DFT results

Ga3CuAs2Te2 (space group C2); r2SCAN+rVV10; bulk modulus 64 GPa
Al6MoHf (space group P4/mmm); r²SCAN; bulk modulus 131 GPa
antiperovskite PbSr3O; r²SCAN; bulk modulus 47 GPa
TiNbRe2 (space group Fm-3m); r²SCAN; bulk modulus 262 GPa
HgNa2O2 (space group I4/mmm); r2SCAN+rVV10; bulk modulus 54 GPa
NiNbB3 (space group Cmcm); GGA-PBEsol; bulk modulus 289 GPa
Al3Au2CuEr3 (space group P-62m); r²SCAN; bulk modulus 103 GPa
Ni3MnSc2 (space group P63/mmc); r²SCAN; bulk modulus 129 GPa
SnSc3B (space group Pm-3m); r2SCAN+rVV10; bulk modulus 90 GPa
VAgP2Se6 (space group P1); r2SCAN+U+rVV10; bulk modulus 31 GPa
PtV20Si4C7 (space group Cmm2); r²SCAN; bulk modulus 241 GPa
Bi3O4Cl (space group C2/c); r²SCAN; bulk modulus 40 GPa
InMg2N (space group P63/mmc); r²SCAN; bulk modulus 66 GPa
IrCu3 (space group Pm-3m); r²SCAN; bulk modulus 212 GPa
Sc2WRu3 (space group Cmmm); r²SCAN; bulk modulus 195 GPa
La2Ni3Rh (space group R-3m); r²SCAN; bulk modulus 119 GPa
V2FeO6 (space group C2/c); r2SCAN+U; bulk modulus 63 GPa
NiAs-type TiAs (space group P63/mmc); r²SCAN; bulk modulus 125 GPa
Hg2CuBS4 (space group I-4); r2SCAN+rVV10; bulk modulus 85 GPa
PdSbAs (space group P213); r²SCAN; bulk modulus 108 GPa
La3Ga5ZrO14 (space group P321); r²SCAN; bulk modulus 134 GPa
La3IrCd3 (space group R-3); r²SCAN; bulk modulus 45 GPa
Sn7Co2La3 (space group Cmmm); GGA-PBEsol; bulk modulus 82 GPa
SnFe3 (space group P63/mmc); GGA-PBEsol; bulk modulus 145 GPa
OsRu3 (space group P63/mmc); r²SCAN; bulk modulus 362 GPa
Ta5Sb4 (space group I4/m); r2SCAN+rVV10; bulk modulus 118 GPa
NiFeSi (space group Pnma); r2SCAN+rVV10; bulk modulus 178 GPa
OsMn4V5 (space group P4/mmm); GGA-PBEsol; bulk modulus 275 GPa
Pb27CrSn8Te36 (space group Amm2); r2SCAN+rVV10; bulk modulus 41 GPa
Zr3Bi (space group I-4); r²SCAN; bulk modulus 101 GPa
NaCd2In6 (space group P42/mnm); r2SCAN+rVV10; bulk modulus 42 GPa
TaZnO3 (space group P-1); r²SCAN; bulk modulus 161 GPa